We ran DFT (PBE) on rock-salt lutetium monotelluride (Fm-3m, no. 225) and found that its density of states within about 0.2 eV of the Fermi level is 0.578 states/eV per atom and its mean Fermi velocity is 7.937 10⁵ m/s.
When KCu3VS4 (P-43m, no. 215) is calculated with SCAN, the density of states within about 0.2 eV of the Fermi level is 0.430 states/eV per atom, the spin polarisation near the Fermi level is 100 % and the largest spin moment on one atom is 1.034 μB.